First-principles data

rev-vdW-DF2 gives the (110) surface of ZrRuRhGa (space group F-43m) (8.8 Å film) a DOS near E_F (about ±0.2 eV) of 0.482 states/eV per atom. GGA-PBEsol predicts that the AuAg2S2 (101) surface (space group I4/mmm, no. 139) (thickness t = 7.2 Å) has a DOS near E_F (about ±0.2 eV) of 0.517 states/eV per atom. DFT-LDA gives a (100)-oriented slab of Ta3V2C5 (film thickness ~9 Å, {211}-oriented with respect to the parent cubic axes, W in place of the outermost Ta) a DOS near E_F (about ±0.2 eV) of 0.442 states/eV per atom. r2SCAN+rVV10 predicts that a 2D form of Ta3Te2 (space group I4/mmm, no. 139) (1 layer thick) has a DOS near E_F (about ±0.2 eV) of 0.433 states/eV per atom.